DFT results

SrZrO3/PbSnO3 on PbSnO3(001); a dielectric-dependent hybrid+SOC; valence band discontinuity ΔEv (positive if higher in SrZrO3) -1.04 eV; computed bandgap of SrZrO3 5.91 eV; computed bandgap of PbSnO3 3.00 eV
β-Al0.75Ga1.25O3/β-AlIn0.5Ga0.5O3 on β-Ga2O3(−201); a dielectric-dependent hybrid+SOC (remark: this method failed a lab check: barrier for holes); valence band discontinuity ΔEv (positive if higher in β-Al0.75Ga1.25O3) -0.332 eV